Calculated properties

Task: estimate the PBEsol ΔSCF on r²SCAN+rVV10 geometries result for a surface Ir atom (bonded to 9 Ir, and to Cl of the adsorbate; 1.2 Å below the adsorbate-free surface's top heavy atom) beside intact adsorbed Si2Cl6 on p(2×2)-O/Ir(111) (0.25 ML, fcc hollow) (θ = 0.98 nm⁻²) (remark: its lab check passed, but had no case like this; at best metastable, as a reacted form is lower).
Answer: Ir 4f7/2 binding energy (referenced to the Fermi level, calibrated to one measured line) 60.25 eV and EB(Ir 4f7/2) − EB(substrate Ir 4f7/2) -0.56 eV